monoclinic GeSi₂N₄ (Pm), -3% axial strain in the [001] direction / DFT (PBE) / volume per atom 11.2 Å³ per atom
trigonal AgRbI₂ (P3̄m1) / r2SCAN meta-GGA / volume per atom 37.7 Å³ per atom